crystal & symmetry & method & E_f [eV per atom] \\
\hline
Pt-Ni compound PtNi₄ & Immm & PBEsol & -0.02 \\